{"formula": "LaLu₃O₆", "sg": "Pmn2₁", "xc": "PBEsol", "heat of formation [eV/atom]": -3.47}